DFT results

formula & symmetry & method & phonon-limited electrical resistivity at room temperature [μΩ·cm] & electron mean free path due to electron-phonon scattering at room temperature [nm] & observed \\
\hline
NbMn$_2$B$_4$ & Immm & phonons alone in PBEsol, with the spins held in order, at 300 K & 12.13 & 14.1 & - \\
L10 FePt & - & phonons alone in PBEsol, with the spins held in order, at 300 K & 3.91 & 34.9 & - \\
ThFe5 & P6/mmm & phonons alone in PBEsol, with the spins held in order, at 300 K & 29.84 & 3.9 & - \\
CoCu & P4/mmm & phonons alone in PBEsol, with the spins held in order, at 300 K & 3.18 & 41.0 & - \\
tetragonal Fe$_2$B & I4/mcm & phonons alone in PBEsol, with the spins held in order, at 300 K & 16.55 & 6.5 & resistivity 38 μΩ cm (293 K) \\
Fe$_4$Al & R$\bar{3}$m & phonons alone in PBEsol, with the spins held in order, at 300 K & 20.63 & 9.2 & - \\
half-Heusler MnNiSb & F-43m & phonons alone in PBEsol, with the spins held in order, at 300 K & 9.19 & 17.0 & resistivity 60 μΩ cm (C1_b half-Heusler, approximate) \\
C15 YFe2 & Fd-3m & phonons alone in PBEsol, with the spins held in order, at 300 K & 26.31 & 4.6 & - \\
quaternary Heusler MnCoNiSn & F-43m & phonons alone in PBEsol, with the spins held in order, at 300 K & 8.50 & 15.1 & - \\